1. PH$_3$ on the bare Ta-terminated θ-TaN(0001) surface, adsorbed without dissociation, 1.12/nm²: r2SCAN+rVV10 (remark: partly dissociated, with a bond stretched by over 18%; the surface is metastable, as it has a lower form; at best metastable, as a reacted form is lower in r2SCAN+rVV10) shortest bond length between an P atom of the adsorbate and an Ta atom of the surface 2.43 Å, shortest bond length between an H atom of the adsorbate and an Ta atom of the surface 1.90 Å, largest Δd(P-H) on adsorption 0.279 Å